DFT results

crystal & system & functional & remark & lower limit of the decimal logarithm of the uptake rate on H-passivated Si(110) relative to that on HfO$_2$ at 250 °C & lower limit of the decimal logarithm of the uptake rate on H-passivated Si(110) relative to that on HfO$_2$ at 400 °C & lower limit of the decimal logarithm of the uptake rate on H-passivated Si(110) relative to that on HfO$_2$ at 550 °C \\
\hline
H-terminated Si(110) (one H per top-layer Si atom) vs. amorphous HfO$_2$ with 6.7 OH/nm² & initial uptake of MoO2Cl2 with no inhibitor, under 10 Pa of precursor & transition-state theory on optB88-vdW//r2SCAN+rVV10 (no better than guessing on published processes) & r2SCAN+rVV10 missed its lab check on sticking probabilities; first steps on ideal surfaces, not a film's selectivity; one patch of a glass that a learned potential made; the limits are for a further step that takes 1 s or no time; this approach missed its lab check on selectivity & -12.5 & -13.5 & -12.0 \\